At the GGA-PBEsol level, Nb2MoCo9 (space group R3m) shows a theoretical density of 9.911 g/cm3, an average nearest-neighbor distance of 2.447 Å, a unit cell dimension a of 5.064 Å, a c-axis lattice parameter of 18.38 Å and a mean separation ⟨d⟩ between niobium and its 12 closest neighbors of 2.543 Å.